Calculated properties

| compound | system | theory | remark | transition level above valence band of amorphous Al2O3 (+1/0) [eV] | transition level below conduction band of amorphous Al2O3 (+1/0) [eV] | transition level above valence band of amorphous SiO2 (+1/0) [eV] | transition level below conduction band of amorphous SiO2 (+1/0) [eV] | transition level above valence band of amorphous Al2O3 (0/-1) [eV] | transition level below conduction band of amorphous Al2O3 (0/-1) [eV] |
|---|---|---|---|---|---|---|---|---|---|
| interstitial H near the interface of amorphous Al2O3 on amorphous SiO2 | 2.1 Å into the amorphous Al2O3 from interface 1, bonded to 1 O at charge +1, bonded to 2 Al at charge -1 | HSE06 | one site in one model; a metastable level; its depth differs with its charge; this method missed its lab check | 4.94 | 0.50 | 5.46 | 2.01 | 1.91 | 3.52 |